## CH3C(CH)O(a) → CH3CO(a) + CH(a) on the ruthenium (0001) surface
rev-vdW-DF2 results
remark: this method missed its lab check
barrier height from the adsorbed reactant to the transition state: 0.44 eV